Formula	Symmetry	System	measured	Theory	Result
triclinic silicon dioxide	No. 1	H(O) (site 3 of 8), 1 in every 32 substituted	undoped SiO2 (phase not stated): band gap 9.0 eV (indirect)	r2SCAN meta-GGA	calculated largest gap near EF 2.795 eV; calculated gap between the highest occupied and lowest unoccupied levels 2.644 eV
trigonal Al4CuCo	No. 156	Ga(Al) (next to 9 Al and 3 Cu), 1 in every 16 substituted	-	r2SCAN meta-GGA	DOS within ~0.4 eV of EF 0.395 states/eV per atom; spin polarization near EF -22.60 %; total spin magnetic moment of the cell 3.645 μB; maximum site-projected spin moment 1.048 μB
rhombohedral Al2Mo3W3	No. 155	Ga(Al), 1 in every 8 substituted	-	r2SCAN meta-GGA	substitution energy 0.36 eV
orthorhombic MnIn2TeO8	No. 65	(100)-oriented surface, thickness t = 9.9 Å	-	DFT (PBEsol)	surface energy per unit area 1.58 J/m2
Ti3Mo13	Amm2	neutral Mo vacancy (site 1 of 7), 32-atom cell	-	MS1	DOS within ~0.4 eV of EF 0.725 states/eV per atom
tetragonal RhNbTaTi	No. 99	(110)-oriented surface, thickness t = 4.5 Å	-	mBEEF	work function 4.28 eV
tetragonal SnZnCs2Te4	No. 121	-	-	HSE06 hybrid DFT	heat of formation -0.77 eV atom⁻¹
triclinic Ni2Cu4Pt	No. 2	-	-	DFT-LDA	calculated VBM–CBM gap 0.00 eV